Calculated properties

formula  symmetry  system  functional  remark  result
trigonal GaHf₆As₂  P3  -  r2SCAN meta-GGA  -  volume 19.2 Å³/atom
rhombohedral YNaSSe  R3m  strained +4.5% in shear between [0001] and [11̄00]  DD-r²SCANH  -  optical absorption threshold at 10 per micron 4.394 eV; reflectance R at λ = 589 nm 15.26 %; refractive index at 589 nm 2.282; absorption index k at 589 nm 0.000; refractive index at 193 nm 2.627; absorption index k at 193 nm 0.924
MgZrF6  P4/mmm  +0.8% biaxial strain in the (001) plane  SevenNet-0 (machine-learned potential)  -  volume 17.4 Å³/atom
monoclinic Zr₂HfBa₃As₆  C2/m  -  r²SCAN+SOC  -  enthalpy of formation -1.32 eV per atom
hexagonal ordered In₀.₂₅Al₀.₇₅S  P6₃mc  -  rev-vdW-DF2  -  optical absorption threshold at 10 per micron 2.740 eV; reflectance R at λ = 589 nm 25.52 %; refractive index at 589 nm 3.042; absorption index k at 589 nm 0.014; refractive index at 193 nm 1.968; absorption index k at 193 nm 2.557
trigonal Al₂Ga₄As₃Sb₃  P3m1  -  r2SCAN meta-GGA  -  K0 61 GPa
rhombohedral La₂GeI₂  R3̄m  -  rev-vdW-DF2  -  calculated energy gap 0.36 eV
tetragonal Ni₂NpGe₂  P4/mmm  +1.5% uniaxial deformation along [001]  HSE06 hybrid DFT  doubtful: the result may owe much to the strain of another method's geometry  DOS near EF (about ±0.4 eV) 0.646 states/eV per atom
BiAgCs₂Br₆ double perovskite  -  ε_biax = +2.4% in the (001) plane, all other strains zero  SCAN  -  hole effective mass (harmonic mean over directions) 0.372 m_e; E_strain 6.529 meV atom⁻¹; average in-plane normal stress (+ tensile, − compressive) 1.212 GPa
PdAuAg2In6  P2  -  r2SCAN meta-GGA  -  reflectance R at λ = 589 nm 80.73 %; refractive index at 589 nm 1.558; absorption index k at 589 nm 5.079; refractive index at 193 nm 0.653; absorption index k at 193 nm 1.669
B2 AlIr  -  -0.75% equibiaxial strain in (111)  SCAN+rVV10  -  DOS near EF (about ±0.2 eV) 0.227 states/eV per atom; E_strain 3.804 meV atom⁻¹; average in-plane normal stress (+ tensile, − compressive) -4.473 GPa
tetragonal CuPt₉Cr₂  P4/mmm  -  DFT (PBEsol)  -  calculated energy gap 0.00 eV